compound	space group	theory	formation enthalpy [eV/atom]
PbCaF$_{4}$	#166	WC	-3.4